r2SCAN+rVV10 run on C8H12Li2N2O13 [P21/m] finished: shear modulus = 15.3 GPa, Young's modulus = 39.4 GPa, Poisson ratio = 0.28, crystal density = 1.85 g cm⁻³, hydrostatic bulk modulus = 21.3 GPa, universal elastic anisotropy (AU) = 5.4